Calculated properties

Q: What does GGA-PBEsol give for VNb (P21/m)?
A: The density ρ is 7.799 g/cc, the average distance from each atom to its closest neighbor is 2.607 Å, the a-axis lattice constant is 2.748 Å, the b lattice parameter is 4.390 Å, the c-axis lattice parameter is 5.164 Å and the ∠(a, c) of the conventional cell is 100.4 deg.

Q: What does GGA-PBEsol give for Ba2ZrRuO6 (Fm-3m) (at 1.5 GPa)?
A: The density ρ is 6.992 g/cc, the average distance from each atom to its closest neighbor is 2.169 Å and the Ba-site bond length averaged over the 12 nearest neighbours is 2.870 Å.

Q: What does r²SCAN give for PbSiGe₂ (No. 8) (P1 chemical order, 50% hetero-pairs)?
A: The density ρ is 6.023 g/cc, the average distance from each atom to its closest neighbor is 2.484 Å, the a-axis lattice constant is 7.241 Å, the b lattice parameter is 4.174 Å, the c-axis lattice parameter is 7.353 Å and the ∠(a, c) of the conventional cell is 109.2 deg.

Q: What does GGA-PBE give for sodium bismuth zirconium oxide (NaBiZr₂O₆) (No. 225)?
A: The density ρ is 5.957 g/cc, the average distance from each atom to its closest neighbor is 2.243 Å, the a-axis lattice constant is 8.287 Å and the Bi-site bond length averaged over the 12 nearest neighbours is 2.930 Å.